When an In atom (neighbours O at 2.10, 2.16, 2.17, 2.19 and 2.63 Å; H at 1.77 Å; nearest metal Zn at 3.24 Å; 1.77 Å from the defect) at interstitial H (charge -1; as H on metal; nearest metals In at 1.8 Å, Zn at 1.9 Å, In at 2.8 Å, Zn at 2.9 Å and In at 2.9 Å) in amorphous In-Zn oxide (In:Zn = 5:1) is calculated with HSE06 ΔSCF on r²SCAN geometries (remark: not checked against measurements; a learned potential made the glass; usually not the lowest form at this charge; without the cell's charged background, about 0.2 eV higher per unit of positive charge), the In 3d core-level binding energy shift relative to the In average in the defect-free film is -0.39 eV.
We ran LAK ΔSCF on r²SCAN geometries on an In atom (with a share of the trapped electrons; neighbours O at 2.12, 2.16, 2.29 and 2.34 Å; nearest metal In at 3.02 Å; 2.07 Å from the defect) at an O vacancy holding one H (charge -1; as H on metal; the missing O was bonded to 2 In and 1 Ga; nearest metals In at 2.0 Å, In at 2.1 Å, Ga at 2.1 Å, Zn at 2.7 Å and Zn at 3.2 Å) in a-InGaZnO (In:Ga:Zn = 2:1:1) (remark: not checked against measurements; a learned potential made the glass; it may ionize in a larger cell; metals trap two of the electrons, and in HSE06 such forms are almost never as stable as charge +1; without the cell's charged background, about 0.2 eV higher per unit of positive charge) and found that its In 3d core-level binding energy shift relative to the In average in the defect-free film is -0.83 eV.
When an In atom (neighbours O at 2.16, 2.19, 2.24, 2.24 and 2.29 Å; H at 1.89 Å; nearest metal In at 3.29 Å; 1.89 Å from the defect) at an O vacancy holding one H (charge +1; as H on metal; the missing O was bonded to 4 In; nearest metals In at 2.0 Å, In at 2.2 Å, In at 2.3 Å, In at 2.6 Å and In at 3.6 Å) in a-In-Ga-O (cation ratio In:Ga = 2:1) is calculated with r²SCAN ΔSCF (remark: not checked against measurements; a learned potential made the glass; without the cell's charged background, about 0.2 eV higher per unit of positive charge), the In 3d core-level binding energy shift relative to the In average in the defect-free film is 0.09 eV.
We ran LAK ΔSCF on r²SCAN geometries on an In atom (with a share of the trapped electrons; neighbours O at 2.11, 2.14, 2.28, 2.29 and 2.47 Å; nearest metal Ga at 2.69 Å; 2.0 Å from the defect) at an O vacancy holding one H (charge -1; as H on metal; the missing O was bonded to 3 In and 1 Ga; nearest metals Ga at 1.7 Å, In at 2.0 Å, In at 2.4 Å, In at 2.7 Å and In at 2.9 Å) in amorphous In-Ga oxide (In:Ga = 1:1) (remark: not checked against measurements; a learned potential made the glass; the structure isn't a minimum in HSE06; it may ionize in a larger cell; metals trap two of the electrons, and in HSE06 such forms are almost never as stable as charge +1; without the cell's charged background, about 0.2 eV higher per unit of positive charge) and found that its In 3d core-level binding energy shift relative to the In average in the defect-free film is -0.92 eV.
When an In atom (bonded to 5 O at 2.06 to 2.31 Å; 2.4 Å from the defect's centre; 4.5 Å into the amorphous InGaZnO4 from the interface) at C on O's site with added H (charge +7; 4.5 Å into the amorphous InGaZnO4 from the interface) in a stack of amorphous SiO2/amorphous InGaZnO4 heterostructure is calculated with HSE06 ΔSCF (remark: atoms' shifts narrowly missed their lab check; one small model of the interface; includes a wider rearrangement of the stack; an unsure alignment; atoms move off their sites), the In 3d CLS vs. mean BE inside defect-free a-InGaZnO4 is 1.09 eV.
We ran HSE06 ΔSCF on r²SCAN geometries on an In atom (neighbours O at 2.07, 2.08, 2.12, 2.17 and 2.21 Å; nearest metal In at 3.12 Å; 2.23 Å from the defect) at an O vacancy (charge +2; the missing O was bonded to 3 In; nearest metals In at 2.0 Å, In at 2.1 Å, In at 2.2 Å, In at 3.4 Å and In at 3.6 Å) in am-In2O3 (remark: not checked against measurements; a learned potential made the glass; without the cell's charged background, about 0.2 eV higher per unit of positive charge) and found that its In 3d core-level binding energy shift relative to the In average in the defect-free film is 0.08 eV.
We ran LAK ΔSCF on r²SCAN geometries on an In atom (with a share of the trapped electrons; neighbours O at 2.03, 2.13, 2.13, 2.30 and 2.40 Å; nearest metal In at 2.90 Å; 2.17 Å from the defect) at an O vacancy (charge 0; the missing O was bonded to 4 In; nearest metals In at 2.0 Å, In at 2.1 Å, In at 2.2 Å, In at 2.6 Å and Ga at 3.5 Å) in a-InGaZnO (In:Ga:Zn = 3:1:2) (remark: not checked against measurements; a learned potential made the glass; includes a lasting rearrangement of the glass) and found that its In 3d core-level binding energy shift relative to the In average in the defect-free film is -0.46 eV.
We ran PBEsol ΔSCF on HSE06 geometries on an In atom (bonded to 4 O at 2.08 to 2.16 Å and 1 N at 2.19 Å; bonded to the added N; 6.4 Å into the amorphous In3GaZn2O8 from the interface) at an O vacancy with added N (charge +1; 7.0 Å into the amorphous In3GaZn2O8 from the interface) in a stack of amorphous Al2O3/amorphous In3GaZn2O8 heterostructure (remark: atoms' shifts narrowly missed their lab check; one small model of the interface; includes a wider rearrangement of the stack) and found that its In 3d CLS vs. mean BE inside defect-free a-In3GaZn2O8 is 0.06 eV, its initial-state In 3d CLS vs. the mean line of the defect-free a-In3GaZn2O8 interior is 0.14 eV and its In 3d final-state shift, referenced to the mean peak position in the interior of the pristine amorphous In3GaZn2O8 is -0.08 eV.
We ran LAK ΔSCF on r²SCAN geometries on a metal with a share of the trapped electrons at an O vacancy holding one H (charge -1; with two electrons trapped on metals) in a-InGaZnO (In:Ga:Zn = 5:1:6) (remark: not checked against measurements; a learned potential made the glass; without the cell's charged background, about 0.2 eV higher per unit of positive charge; most sites may ionize in a larger cell; some sites aren't minima in HSE06; some sites include a lasting rearrangement of the glass; most sites are probably less stable than at charge +1) and found that its average In 3d chemical shift at 29 indium sites from the mean indium binding energy in the defect-free film is -0.38 eV, its lowest shift in In 3d core-electron binding energy (ΔCEBE) among 29 indium sites, measured from the indium mean in the defect-free film is -1.02 eV, its E_b(In 3d, highest of 29 In sites) − E_b(In 3d, defect-free film mean) is 0.19 eV, its avg. ΔBE(In 3d) (10 sites bonded to 3 O, vs. mean In BE of the defect-free film) is -0.32 eV, its mean core-level binding-energy shift ΔE_B of In 3d (5 sites bonded to 3 O and 1 H, zero at the In average of the defect-free film) is -0.44 eV and its avg. ΔBE(In 3d) (11 sites bonded to 4 O, vs. mean In BE of the defect-free film) is -0.40 eV.
We ran LAK ΔSCF on r²SCAN geometries on an In atom (with a share of the trapped electrons; neighbours O at 2.08, 2.09 and 2.17 Å; nearest metal In at 3.04 Å; 1.5 Å from the defect) at an O vacancy (charge 0; the missing O was bonded to 2 In and 2 Zn; nearest metals In at 1.5 Å, In at 2.0 Å, Zn at 2.5 Å, Zn at 2.9 Å and Zn at 3.0 Å) in a-In-Zn-O (cation ratio In:Zn = 1:3) (remark: not checked against measurements; a learned potential made the glass; includes a lasting rearrangement of the glass) and found that its In 3d core-level binding energy shift relative to the In average in the defect-free film is -0.67 eV.
When an In atom (neighbours O at 2.08, 2.08, 2.10, 2.22 and 2.38 Å; nearest metal Zn at 3.00 Å; 2.56 Å from the defect) at an O vacancy (charge +2; the missing O was bonded to 1 In, 1 Ga and 2 Zn; nearest metals Zn at 2.1 Å, Zn at 2.3 Å, Ga at 2.3 Å, In at 2.6 Å and Ga at 2.9 Å) in a-InGaZnO (In:Ga:Zn = 1:1:4) is calculated with r²SCAN ΔSCF (remark: not checked against measurements; a learned potential made the glass; without the cell's charged background, about 0.2 eV higher per unit of positive charge), the In 3d core-level binding energy shift relative to the In average in the defect-free film is 0.58 eV.
We ran HSE06 ΔSCF on an added In atom (bonded to 4 O at 2.00 to 2.20 Å; 1.4 Å into the amorphous Al2O3 from the interface) at In on Al's site (charge 0; 1.4 Å into the amorphous Al2O3 from the interface) in a stack of amorphous Al2O3 on amorphous InGaZnO4 (remark: atoms' shifts narrowly missed their lab check; one small model of the interface; includes a wider rearrangement of the stack; atoms move off their sites; the band offset between the layers probably has the wrong sign) and found that its In 3d CLS vs. mean BE inside defect-free a-InGaZnO4 is 0.54 eV.
We ran LAK ΔSCF on r²SCAN geometries on an In atom (with a share of the trapped electrons; neighbours O at 2.14, 2.23, 2.35 and 2.62 Å; nearest metal Zn at 2.90 Å; 4.02 Å from the defect) at interstitial H (charge -1; as a hydroxyl; nearest metals Zn at 2.4 Å, Ga at 2.5 Å, In at 2.6 Å, Zn at 2.7 Å and Zn at 2.7 Å) in amorphous In-Ga-Zn oxide (In:Ga:Zn = 1:4:1) (remark: not checked against measurements; a learned potential made the glass; it may ionize in a larger cell; metals trap two of the electrons, and in HSE06 such forms are almost never as stable as charge +1; without the cell's charged background, about 0.2 eV higher per unit of positive charge) and found that its In 3d core-level binding energy shift relative to the In average in the defect-free film is -0.79 eV.
We ran r²SCAN ΔSCF on an In atom (with a share of the trapped electrons; neighbours O at 2.06, 2.20 and 2.30 Å; nearest metal Zn at 2.64 Å; 3.51 Å from the defect) at interstitial H (charge -1; as a hydroxyl; nearest metals Ga at 2.6 Å, Ga at 2.7 Å, In at 2.9 Å, Ga at 3.0 Å and Ga at 3.4 Å) in am-InGaZnO4 (remark: not checked against measurements; a learned potential made the glass; metals trap two of the electrons, and in HSE06 such forms are almost never as stable as charge +1; includes a lasting rearrangement of the glass; without the cell's charged background, about 0.2 eV higher per unit of positive charge) and found that its In 3d core-level binding energy shift relative to the In average in the defect-free film is -0.18 eV.
When an In atom (neighbours O at 2.09, 2.17, 2.18, 2.20, 2.24 and 2.30 Å; nearest metal Ga at 3.13 Å) in amorphous In-Ga-Zn oxide (In:Ga:Zn = 4:1:1) (defect-free, quenched sample 5) is calculated with r²SCAN ΔSCF (remark: not checked against measurements; a learned potential made the glass), the In 3d core-level binding energy shift relative to the In average in the defect-free film is 0.09 eV.
We ran HSE06 ΔSCF on r²SCAN geometries on the nearest metal to an H on metal at an O vacancy holding one H (charge +1) in a-InGaZnO (In:Ga:Zn = 5:1:3) (remark: not checked against measurements; a learned potential made the glass; without the cell's charged background, about 0.2 eV higher per unit of positive charge; some sites aren't minima in HSE06; some sites include a lasting rearrangement of the glass) and found that its average In 3d chemical shift at 7 indium sites from the mean indium binding energy in the defect-free film is 0.26 eV, its lowest shift in In 3d core-electron binding energy (ΔCEBE) among 7 indium sites, measured from the indium mean in the defect-free film is -0.08 eV, its E_b(In 3d, highest of 7 In sites) − E_b(In 3d, defect-free film mean) is 0.86 eV and its mean core-level binding-energy shift ΔE_B of In 3d (4 sites bonded to 5 O and 1 H, zero at the In average of the defect-free film) is 0.16 eV.
When an In atom (with a share of the trapped electrons; neighbours O at 2.11, 2.15, 2.15 and 2.21 Å; nearest metal In at 2.86 Å; 3.98 Å from the defect) at interstitial H (charge -1; as a hydroxyl; nearest metals In at 2.5 Å, In at 2.6 Å, In at 2.8 Å, In at 3.0 Å and In at 3.3 Å) in a-In-Ga-O (cation ratio In:Ga = 3:1) is calculated with r²SCAN ΔSCF (remark: not checked against measurements; a learned potential made the glass; it may ionize in a larger cell; metals trap two of the electrons, and in HSE06 such forms are almost never as stable as charge +1; without the cell's charged background, about 0.2 eV higher per unit of positive charge), the In 3d core-level binding energy shift relative to the In average in the defect-free film is -0.24 eV.
We ran r²SCAN ΔSCF on an In atom (with a share of the trapped electrons; neighbours O at 2.11, 2.22 and 2.59 Å; nearest metal Zn at 2.64 Å; 3.1 Å from the defect) at interstitial H (charge -1; as a hydroxyl; nearest metals In at 2.6 Å, In at 2.6 Å, Ga at 2.7 Å, Ga at 2.8 Å and Ga at 3.0 Å) in a-InGaZnO (In:Ga:Zn = 1:2:1) (remark: not checked against measurements; a learned potential made the glass; metals trap two of the electrons, and in HSE06 such forms are almost never as stable as charge +1; includes a lasting rearrangement of the glass; without the cell's charged background, about 0.2 eV higher per unit of positive charge) and found that its In 3d core-level binding energy shift relative to the In average in the defect-free film is 0.35 eV.
When an In atom (with a share of the trapped electrons; neighbours O at 2.05, 2.16, 2.27 and 2.29 Å; nearest metal Ga at 2.57 Å; 3.15 Å from the defect) at interstitial H (charge -1; as a hydroxyl; nearest metals Ga at 2.3 Å, Zn at 2.5 Å, Zn at 2.8 Å, Ga at 2.9 Å and In at 2.9 Å) in a-InGaZnO (In:Ga:Zn = 2:3:1) is calculated with LAK ΔSCF on r²SCAN geometries (remark: not checked against measurements; a learned potential made the glass; it may ionize in a larger cell; metals trap two of the electrons, and in HSE06 such forms are almost never as stable as charge +1; without the cell's charged background, about 0.2 eV higher per unit of positive charge), the In 3d core-level binding energy shift relative to the In average in the defect-free film is -0.97 eV.
We ran PBEsol ΔSCF on r²SCAN geometries on interstitial P in zinc-blende InP [F-43m] (charge +3, atom: In with 4 P at 2.54 to 2.83 Å, 5.2 Å from the defect) (remark: such values missed their lab check, which had only other elements; one k-point can split like atoms by about 0.3 eV; less sure, as charge may have moved towards the hole) and found that its In 3d core-level shift relative to the perfect crystal is 0.69 eV.
We ran r²SCAN ΔSCF on an In atom (neighbours O at 2.09, 2.10, 2.13, 2.30 and 2.38 Å; H at 1.81 Å; nearest metal Ga at 3.00 Å; 1.81 Å from the defect) at interstitial H (charge -1; as H on metal; nearest metals In at 1.8 Å, Ga at 1.9 Å, Ga at 2.6 Å, In at 2.7 Å and Ga at 3.2 Å) in a-In-Ga-O (cation ratio In:Ga = 1:2) (remark: not checked against measurements; a learned potential made the glass; usually not the lowest form at this charge; without the cell's charged background, about 0.2 eV higher per unit of positive charge) and found that its In 3d core-level binding energy shift relative to the In average in the defect-free film is -0.21 eV.
We ran r²SCAN ΔSCF on HSE06 geometries on an In atom (bonded to 2 O at 2.09 to 2.25 Å and 2 P at 2.52 to 2.60 Å; 0.0 Å from the defect's centre; 0.6 Å into the InP from the interface) at an In dangling bond (backed by two P and one O) (charge +1; 0.6 Å into the InP from the interface) in a stack of Al2O3 on In-terminated InP(001) (remark: atoms' shifts narrowly missed their lab check; one small model of the interface; the defect has rebonded away from its first site) and found that its In 3d chemical shift relative to the same atom in the absence of the defect is 0.94 eV.
When an In atom (with a share of the trapped electrons; neighbours O at 2.12, 2.23, 2.25 and 2.28 Å; H at 2.03 Å; nearest metal Ga at 2.76 Å; 1.98 Å from the defect) at an O vacancy with one H 2.8 Å away (charge -1; as H on metal; the missing O was bonded to 3 In and 1 Ga; the metals nearest to the vacant site are Ga at 1.4 Å, In at 2.0 Å, In at 2.5 Å, In at 3.6 Å and Ga at 3.9 Å) in a-InGaZnO (In:Ga:Zn = 3:1:1) is calculated with r²SCAN ΔSCF (remark: not checked against measurements; a learned potential made the glass; metals trap two of the electrons, and in HSE06 such forms are almost never as stable as charge +1; without the cell's charged background, about 0.2 eV higher per unit of positive charge), the In 3d core-level binding energy shift relative to the In average in the defect-free film is -0.20 eV.